| formula | system | method | remark | result |
|---|---|---|---|---|
| hydroxylated α-cristobalite SiO₂(101) (single silanols, 4.9 OH/nm²) | band of the antisymmetric Hf-O stretch of O bonded to C and Hf (one mode per cell) at the reacting site after the step O-H* + Hf(OEt)4 → O-Hf(OEt)3* + EtOH, 1.6 nm² cell | DFT-PBEsol | the product may have lower forms | average length of the stretching bonds 1.921 Å |
| bare W(110) surface | band of the antisymmetric C-H stretch of CH3 bonded to Si and W (2 modes per cell) at the reacting site after the step SiMe3(NMe2) → SiMe3* + NMe2*, 1.1 nm² cell | rev-vdW-DF2 | the product may have lower forms | average length of the stretching bonds 1.103 Å |
| Ir(111) with a (2×2) O adlayer at quarter-monolayer coverage in fcc hollows | band of the symmetric C-H stretch of CH3 bonded to Pt (3 modes per cell) at the reacting site after the step Pt(MeCp)Me3 → C9H15Pt* + H* (Pt(MeCp)Me3 dissociates at a C-H bond of the ring's methyl), 1.0 nm² cell | r2SCAN+rVV10 | the product may have lower forms | average length of the stretching bonds 1.092 Å; bond-parallel Cartesian force constant k_∥ between the two bonded atoms 30.5 eV/Å² |
| hydroxylated monoclinic HfO₂(1̄11) slab carrying 2.3 bridging and 2.3 terminal OH groups per square nanometer | band of the O-H stretch of hydrogen-bonded OH bonded to two Hf (3 modes per cell) at the reacting site before the step O-H* + TaCl5 → O-TaCl4* + HCl, 1.3 nm² cell | r2SCAN+rVV10 | - | average length of the stretching bonds 0.997 Å; bond-parallel Cartesian force constant k_∥ between the two bonded atoms 34.0 eV/Å²; hydrogen-bonding distance r(H···O) 1.73 Å |
| amorphous InGaZnO4 with 6.9 OH per nm² | band of the Ga-O stretch of OH bonded to Ga (mixed with the bend of OH bonded to two Zn; the lower in wavenumber of 2 such; 2 modes per cell) at the reacting site before the step O-H* + MoO2Cl2 → O-MoO2Cl* + HCl, 1.2 nm² cell | rev-vdW-DF2 | one small patch, and a learned potential made the glass | average length of the stretching bonds 1.840 Å |
| β-Si₃N₄(0001) with NH₂ and NH coverages of 6.0 and 6.0 nm⁻² | band of the symmetric N-H stretch of weakly hydrogen-bonded NH2 bonded to Si (3 modes per cell) at the reacting site before the step N-H* + Si(nPr)(OMe)3 → N-Si(nPr)(OMe)2* + MeOH, 1.5 nm² cell | rev-vdW-DF2 | - | average length of the stretching bonds 1.021 Å |
| bare Pt(111) | band of the symmetric Ru-O stretch of O bonded to Pt and Ru (one mode per cell) at the reacting site after the step RuO4 → RuO3* + O*, 1.1 nm² cell | DFT-PBEsol | the product may have lower forms | average length of the stretching bonds 1.779 Å |
| AlN(101̄0) with 1 ML NH₂ atop surface Al and 1 ML H atop surface N (one per site) | band of the symmetric Si-C stretch of CH3 bonded to Si (the higher in wavenumber of 2 such; one mode per cell) at the reacting site after the step N-H* + SiMe3(NMe2) → N-SiMe3* + HNMe2, 0.9 nm² cell | DFT-PBEsol | the product may have lower forms | average length of the stretching bonds 1.884 Å |
| bare Mo(110) surface | band of the symmetric C-H stretch of CH3 bonded to three Mo (one mode per cell) at the reacting site after the step OMe* → O* + CH3* (earlier: OMe is adsorbed alone), 1.1 nm² cell | r2SCAN+rVV10 | the product may have lower forms | average length of the stretching bonds 1.126 Å; bond-parallel Cartesian force constant k_∥ between the two bonded atoms 22.6 eV/Å² |
| bare Ru(0001) surface | band of the W-F stretch of F bonded to W (one mode per cell) at the reacting site after the step WF4* → WF3* + F* (earlier: WF6 dissociates at its bond to F, then the fragment gives F to the face), 1.0 nm² cell | DFT-PBEsol | the product may have lower forms | average length of the stretching bonds 1.882 Å |
| otherwise H-covered Si(001)-2×1 | band of the symmetric Ge-H stretch of GeH2 bonded to Ge and Si (one mode per cell) at the reacting site after the step Ge2H6(g) → Ge2H5* + H* (at the two atoms of one dimer (bare Si and bare Si)), 2.4 nm² cell | DFT-PBEsol | the product may have lower forms | average length of the stretching bonds 1.543 Å |
| hydroxylated α-Al2O3(0001), with 15.3 bridging OH per nm² | band of the O-H stretch of hydrogen-bonded OH bonded to two Al (2 modes per cell) at the reacting site before the step O-H* + Ru(EtCp)2 → O-Ru(EtCp)* + EtCpH, 1.4 nm² cell | DFT-PBEsol | - | average length of the stretching bonds 0.989 Å |
| bare Cu(100) surface | band of the symmetric Si-C stretch of CH3 bonded to Si (one mode per cell) at the reacting site after the step SiMe3(NMe2) → SiMe3* + NMe2*, 1.0 nm² cell | rev-vdW-DF2 | the product may have lower forms | average length of the stretching bonds 1.907 Å |
| bare Ge(001) slab with the (2×1) reconstruction | band of the Ge-Si stretch of SiH bonded to two Cl and Ge (one mode per cell) at the reacting site after the step SiH2Cl2(g) → SiHCl2* + H* (at the two atoms of one dimer (bare Ge and bare Ge)), 2.6 nm² cell | rev-vdW-DF2 | the product may have lower forms | average length of the stretching bonds 2.373 Å |
| bare Al(111) | band of the symmetric Mo-O stretch of O bonded to Al and Mo (one mode per cell) at the reacting site after the step MoO2Cl2 → MoO2Cl* + Cl*, 1.1 nm² cell | DFT-PBEsol | the product may have lower forms | average length of the stretching bonds 1.842 Å |
| O-terminated TiN(111) (a full O layer at the next N sites) with H on 1/3 of the O atoms | band of the O-H stretch of hydrogen-bonded OH bonded to three Ti (the higher in wavenumber of 2 such; one mode per cell) at the reacting site after the step O-H* + MoO2Cl2 → O-MoO2Cl* + HCl, 0.9 nm² cell | DFT-PBEsol | an idealized termination; the product may have lower forms | average length of the stretching bonds 0.996 Å |
| bare Rh(111) surface | band of the C-H stretch of CH3 bonded to N (the higher in wavenumber of 2 such; 2 modes per cell) at the reacting site before the step NMe2* + H* → HNMe2 (earlier: HNMe2 dissociates at a bond to H), 1.0 nm² cell | DFT-PBEsol | - | average length of the stretching bonds 1.109 Å |
| H₂S-covered zinc-blende ZnS(110) (one molecule per topmost Zn, degree of dissociation into SH and H equal to 1/3) | band of the S-H stretch of hydrogen-bonded SH2 bonded to Zn (the higher in wavenumber of 2 such; one mode per cell) at the reacting site after the step S-H* + MoO2Cl2 → S-MoO2Cl* + HCl, 1.2 nm² cell | DFT-PBEsol | the product may have lower forms | average length of the stretching bonds 1.391 Å |